First-principles data

orthorhombic Al$_{2}$SeS (No. 31)
functional: HSE06@PBE
theoretical minimum direct energy gap: 2.447 eV